Simulation summary

BEEF-vdW predicts that Ti4Co2AuIn4 (P2/m) has a ΔH<sub>f</sub> of -0.2 eV atom⁻¹. MS-B86bl gives Ag4Hg5Al (P4/mmm) (remark: doubtful: it includes the strain energy of another functional's geometry) a ΔH<sub>f</sub> of 0.0 eV atom⁻¹. SOGGA gives Hg<sub>5</sub>SrP<sub>4</sub> (P-3m1) a ΔH<sub>f</sub> of 0.0 eV atom⁻¹. rev-vdW-DF2 predicts that Al2B3N3P2 (R3m) has a ΔH<sub>f</sub> of -0.5 eV atom⁻¹. r²SCAN+rVV10 predicts that Mo<sub>5</sub>WTa<sub>6</sub> (Immm) has a ΔH<sub>f</sub> of -0.2 eV atom⁻¹. r2SCAN gives Mg<sub>2</sub>SiO<sub>4</sub> (P-3m1) a ΔH<sub>f</sub> of -3.1 eV atom⁻¹. In experiments on Mg2SiO4 (Pnma), the formation enthalpy is -2174 kJ/mol (298 K). r²SCAN+D3(BJ)-ATM predicts that AuRb<sub>2</sub>K<sub>3</sub>O<sub>2</sub>Te (P-4m2) has a ΔH<sub>f</sub> of -1.2 eV atom⁻¹. optPBE-vdW predicts that Sn<sub>3</sub>NbSe<sub>6</sub>Te<sub>2</sub> (P3m1) has a ΔH<sub>f</sub> of -0.2 eV atom⁻¹. WC predicts that Pt<sub>4</sub>Co<sub>5</sub>Ti (P4/mmm) (remark: doubtful: it includes the strain energy of another functional's geometry) has a ΔH<sub>f</sub> of 0.0 eV atom⁻¹. r²SCAN-L predicts that FeRuP<sub>2</sub> (P2<sub>1</sub>/m) (remark: doubtful: it includes the strain energy of another functional's geometry) has a ΔH<sub>f</sub> of -0.5 eV atom⁻¹. LDA gives WSn3Se8 (P3m1) (remark: doubtful: it includes the strain energy of another functional's geometry) a ΔH<sub>f</sub> of -0.3 eV atom⁻¹. PET-OMAD-S (machine-learned potential) gives AlTa<sub>4</sub>Ge (I422) a ΔH<sub>f</sub> of -0.3 eV atom⁻¹. LDA predicts that Al<sub>6</sub>Ni<sub>4</sub>RuIr (I4mm) (remark: doubtful: it includes the strain energy of another functional's geometry) has a ΔH<sub>f</sub> of -0.8 eV atom⁻¹. BLYP gives Ru2Co3PtAl6 (P4/mmm) (remark: doubtful: it includes the strain energy of another functional's geometry) a ΔH<sub>f</sub> of -0.7 eV atom⁻¹. r2SCAN predicts that AgAuGe<sub>4</sub>P<sub>4</sub> (P2/c) (remark: doubtful: it includes the strain energy of another functional's geometry) has a ΔH<sub>f</sub> of 0.2 eV atom⁻¹. LDA predicts that W3CAs (Cmcm) (remark: doubtful: it includes the strain energy of another functional's geometry) has a ΔH<sub>f</sub> of 0.1 eV atom⁻¹. MS-PBEl gives NiLaO<sub>4</sub> (P-1) (remark: doubtful: it includes the strain energy of another functional's geometry) a ΔH<sub>f</sub> of -1.7 eV atom⁻¹.